With DFT (r2SCAN), we obtain for SnHfO₄ (I4₁/a) a mean electron mass of 0.41 m_e.
Calculations on Ga₂SeS (P6̄m2) with PBE+D3(BJ) yield a mean electron mass of 0.16 m_e.
Calculations on Ti₂CaBaO₆ (Amm2) with DFT (PBEsol) yield a mean electron mass of 0.78 m_e.
Calculations on InGaY₂N₄ (I4̄m2) (lattice parameters set to Y₂ScInN₄ values) with AM05 yield a mean electron mass of 0.14 m_e.
Calculations on ZrGeO4 (Cmmm) with DFT (PBE) yield a mean electron mass of 0.35 m_e.
With DFT (PBEsol), we obtain for TaCuS₃ (Pnma) (+2% biaxial strain parallel to (001), zero out-of-plane strain) a mean electron mass of 1.04 m_e.
Calculations on 2H-SiC (P63mc) (+1.6% biaxial strain in the (10-10) plane, other dimensions held) with PBE+D3 yield a mean electron mass of 0.37 m_e. In the lab, unstrained SiC (α, P63mc) shows an electron mass of 0.6 m_e (averaged effective mass).
Calculations on β-Ge3N4 (P63/m) with MS2 yield a mean electron mass of 0.23 m_e.